Computed values

O₄SnZr (I4̄m2) by GLLB-SC → computed bandgap 5.96 eV